SiO2(101) (α-cristobalite, single SiOH: 4.9 nm⁻²), surface O atom (bonded to Si, and to Ta of the adsorbate; 0.1 Å above the adsorbate-free surface's top heavy atom) beside the adsorbed product of the step O-Ta(NMe2)4* + NH3 → O-Ta(NH2)(NMe2)3* + HNMe2 (earlier: Ta(NMe2)5 binds at O-H and loses NMe2 as HNMe2), surface concentration Γ = 0.61 nm⁻² / r2SCAN+rVV10 (remark: the product may have lower forms) / O–Si bond length: 1.59 angstrom / substrate–adsorbate bond distance d(O–Ta): 1.98 angstrom
monoclinic HfO2 (P2_1/c), defect pair of a titanium dopant on a hafnium site and a silicon dopant on a hafnium site (Ti(Hf)–Si(Hf)), charge -1, spin 1/2, about C1 symmetry, nucleus: Ti with 7 O at 2.01 to 2.33 Å and 1 Si at 2.83 Å, part of the defect and with the most spin / PBEsol on HSE06 geometries / Voronoi spin population of the atom: 0.827 electrons